Computed values

[rev-vdW-DF2//r2SCAN+rVV10] clean amorphous HfO2 surface, reaction Hf(hfac)3* + Hhfac(g) → Hf(hfac)4* + H* (on O) at a top Hf atom (originally bonded to 5 O), 1.19 nm² cell (remark: not checked against measurements; a state may be metastable; crowded by its periodic images; one patch of a glass that a learned potential made): reaction energy ΔE for taking up the ligand = -0.66 eV
[HSE06-D3(BJ)//r2SCAN+rVV10] amorphous Al2O3 with 7.2 F per nm², reaction Al(hfac)* + F* + Hhfac(g) → Al(hfac)2* + HF(g) at a top Al atom (originally bonded to 2 O and 2 F), 1.11 nm² cell (remark: not checked against measurements; a state may be metastable; crowded by its periodic images; one patch of a glass that a learned potential made; the surface is metastable, as it has a lower form): reaction energy ΔE for taking up the ligand = 0.01 eV
[rev-vdW-DF2//r2SCAN+rVV10] amorphous AlF3, reaction Al* + F* + CH4(g) → Al(CH3)* + HF(g) at a top Al atom (originally bonded to 5 F), 1.39 nm² cell (remark: not checked against measurements; one site of one small amorphous model): reaction energy ΔE for taking up the ligand = 1.81 eV